Q: What does r2SCAN+rVV10 give for C11H10O3N2S in Cm?
A: The energy above hull is 242 meV/atom, the cohesive energy is 5.00 eV/atom and the density is 1.62 g/cm³.

Task: estimate the r2SCAN result for rhombohedral CaSc₂Au₄In in R3̄m, No. 166.
Answer: electrons per atom (filled shells, Sc 3d) 1.9, band centre from the Fermi level (filled shells, Sc 3d) -2.34 eV, electrons per atom (filled shells, Au 5d) 9.7, band centre from the Fermi level (filled shells, Au 5d) -5.01 eV, electrons per atom (filled shells, In 5s) 1.3 and band centre from the Fermi level (filled shells, In 5s) -6.05 eV

Q: What does r2SCAN give for Mg2ZnAs2 in Ibam?
A: The electron density of states mass is 0.36 m_e, the effective density of conduction states at 300 K is 5.5e+18 per cm³, the distance to the next conduction band is 0.83 eV, the hole mass is 0.32 m_e, the hole density of states mass is 1.5 m_e and the effective density of valence states at 300 K is 4.8e+19 per cm³.

Q: What does r2SCAN give for orthorhombic Nd₃Si₂O₈Cl in Pnma, No. 62?
A: The mean Bader basin volume (Nd) is 16.5 Å³, the mean Bader basin volume (Si) is 2.8 Å³, the mean Bader basin volume (O) is 15.4 Å³ and the mean Bader basin volume (Cl) is 27.2 Å³.

Task: estimate the r2SCAN result for KV2SbO8 in Pnma.
Answer: field gradient Vzz (K) -0.89 ×10²¹ V/m², field gradient's asymmetry (K) 0.89, quadrupole coupling size (K) 1.30 MHz, highest NQR line (K) 0.729 MHz, field gradient Vzz (Sb) 0.89 ×10²¹ V/m² and field gradient's asymmetry (Sb) 0.08

Task: estimate the r2SCAN result for orthorhombic LaAuGe₂ in Cmcm, No. 63.
Answer: nearest neighbours (Au–Ge) 2.51 Å, nearest neighbours (Ge–Ge) 2.51 Å and nearest neighbours (La–Ge) 3.30 Å

Task: estimate the r2SCAN+U+rVV10 result for tetragonal Rb₃Cu₂Br₂Cl₅ in I4/mmm, No. 139.
Answer: nearest neighbours (Cu–Cl) 2.37 Å, nearest neighbours (Cu–Br) 2.48 Å and nearest neighbours (Rb–Cl) 3.29 Å

Task: estimate the r2SCAN result for orthorhombic Ca₂PtH₄ in Pmmn, No. 59.
Answer: bulk modulus 49 GPa

Q: What does r2SCAN give for Sr3Mg in P4/mmm?
A: The nearest neighbours (Sr–Mg) is 3.64 Å and the nearest neighbours (Sr–Sr) is 4.13 Å.

Task: estimate the r2SCAN result for tetragonal CoRhAs in P4/nmm, No. 129.
Answer: mean spins with what they induce (Co) 0.84 μB

Q: What does r2SCAN give for rhombohedral Tl₂TiW₃O₁₂ in R3̄m, No. 166?
A: The mean Bader basin volume (Tl) is 32.9 Å³, the mean Bader basin volume (Ti) is 6.8 Å³, the mean Bader basin volume (W) is 8.5 Å³ and the mean Bader basin volume (O) is 14.1 Å³.

Q: What does r2SCAN give for hexagonal Ti₅MnSn₃ in P6₃/mcm, No. 193?
A: The mean Bader charge (Ti) is 1.06 e, the mean Bader charge (Mn) is -1.05 e and the mean Bader charge (Sn) is -1.42 e.

Task: estimate the r2SCAN result for monoclinic Ti₆P₂O in C2/m, No. 12.
Answer: elastic constant (C44) 112 GPa, elastic constant (C55) 104 GPa, elastic constant (C66) 113 GPa, elastic constant (C15) -1.1 GPa, elastic constant (C25) 4.2 GPa and elastic constant (C35) -11.2 GPa

Task: estimate the r2SCAN+rVV10 result for Rb2SnI6 in Fm-3m.
Answer: shear modulus 7.0 GPa, Young's modulus 18.1 GPa, Poisson ratio 0.29, density 4.58 g/cm³, hydrostatic bulk modulus 14.6 GPa and universal anisotropy index 1.0

Task: estimate the r2SCAN result for tetragonal Hf₂Pt₉Sn in P4/mmm, No. 123.
Answer: field gradient Vzz (Sn) 2.48 ×10²¹ V/m² and field gradient's asymmetry (Sn) 0.00

Q: What does r2SCAN give for the 99Ru Mössbauer spectrum of monoclinic Mg₈RuAg₂ in C2/m, No. 12?
A: The isomer shift against Ru metal (Ru) is -0.41 mm/s, the quadrupole coupling (Ru) is -0.17 mm/s, the field gradient Vzz (Ru) is -2.19 ×10²¹ V/m² and the field gradient's asymmetry (Ru) is 0.57.

Q: What does r2SCAN+rVV10 give for α-molybdenum ditelluride?
A: The bulk over shear modulus is 1.34, the longitudinal sound speed is 3.23 km/s, the transverse sound speed is 1.98 km/s, the mean sound speed is 2.18 km/s, the Debye temperature is 220 K and the minimum lattice thermal conductivity is 0.46 W/(m K).

Task: estimate the r2SCAN shifted to the HSE06 gap result for monoclinic calcium arsenate (Ca₃(AsO₄)₂) in C2/m, No. 12.
Answer: onset of direct absorption at 1 per μm 5.75 eV, computed onset above band gap 0.27 eV, onset of direct absorption at 10 per μm 6.61 eV, direct absorption at 589 nm 0.00 per μm and efficiency of an ideal solar cell 0.5 μm thick by direct absorption 0.0 %

Task: estimate the r2SCAN+rVV10 result for monoclinic Y₆Bi₂SbSe₃ in C2/m, No. 12.
Answer: formation energy -1.62 eV/atom

Task: estimate the HSE06 result for rhombohedral Rb₄La₃YS₈ in R3̄m, No. 166.
Answer: computed band gap with spin-orbit coupling 3.32 eV

Q: What does r2SCAN give for orthorhombic LaMo₂B₆ in Immm, No. 71?
A: The elastic constant (C44) is 183 GPa, the elastic constant (C55) is 180 GPa and the elastic constant (C66) is 210 GPa.

Task: estimate the r2SCAN result for orthorhombic La₂RhGe₃ in Pmm2, No. 25.
Answer: states at the Fermi level per eV per atom of its element (La 5d) 0.42, states at the Fermi level per eV per atom of its element (La 4f) 0.071, states at the Fermi level per eV per atom of its element (Rh 4d) 0.46, states at the Fermi level per eV per atom of its element (Ge 4s) 0.022 and states at the Fermi level per eV per atom of its element (Ge 4p) 0.25

Task: estimate the r2SCAN result for monoclinic Sr₂Fe₂Si₂C in C2/m, No. 12.
Answer: nearest neighbours (Fe–C) 1.78 Å, nearest neighbours (Fe–Si) 2.29 Å and nearest neighbours (Sr–C) 2.80 Å

Q: What does r2SCAN+rVV10 give for Cs2BiInCl6 in P21/c?
A: The mean Bader charge (Cs) is 0.89 e, the mean Bader charge (Bi) is 1.70 e, the mean Bader charge (In) is 0.84 e and the mean Bader charge (Cl) is -0.72 e.